First-principles data

SnGeSTe in R3m, (0001)-plane biaxial strain: -3.6%, cell clamped out of plane / rev-vdW-DF2 / lowest optical phonon at the zone centre (negative if imaginary): 72.63 cm⁻¹